{"compound": "TiP2S6", "space_group": "R3", "method": "evGW0@PBEsol", "calculated band gap [eV]": 3.0}
{"compound": "Rb3K3OTe2", "space_group": "Fmm2", "method": "r2SCAN+D3(BJ)-ATM", "minimum optical phonon frequency ω_min at the Γ point (imaginary modes negative) [cm-1]": 36.09, "⟨ε∞⟩": 3.857, "orientationally averaged refractive index in the long-wavelength limit": 1.964}